Computed values

[hybrid DFT (HSE06)] Cu2GeS2Se (Imm2, orthorhombic), (010) surface plane, thickness t = 16.8 Å: calculated band gap = 0.79 eV
[DFT (PBEsol)] MnRuScSi2 (I-4m2, tetragonal), (100) surface plane, thickness t = 5.8 Å: calculated band gap = 0.00 eV
[hybrid DFT (HSE06)] Ag2InSr2 (C2/c, monoclinic), (100) surface plane, thickness t = 10.3 Å: calculated band gap = 0.00 eV
[DFT (PBEsol)] Ge3IrSr (I4mm, tetragonal), (100) surface plane, thickness t = 11.1 Å: calculated band gap = 0.00 eV
[hybrid DFT (HSE06)] CoPdZr4 (P4/mcc, tetragonal): calculated band gap = 0.00 eV
[evGW@r2SCAN] CdO3Zn2 (Cmc21, orthorhombic): calculated band gap = 2.04 eV
[DFT (PBEsol)] NbP2 (C2/m, monoclinic), (010) surface plane, thickness t = 8.1 Å: calculated band gap = 0.00 eV
[hybrid DFT (HSE06)] AgScSe2 (P-421m, tetragonal): calculated band gap = 1.40 eV